Calculated properties

We ran HSE on the point defect Si(S) in 2H-MoS₂ (P6₃/mmc) and found that its shortest Si–Mo separation, defect charge 0 is 2.39 Å, its Δr(Si) from the lattice site, q = 0 is 0.02 Å, its shortest Si–Mo separation, defect charge -1 is 2.45 Å and its Δr(Si) from the lattice site, q = -1 is 0.08 Å.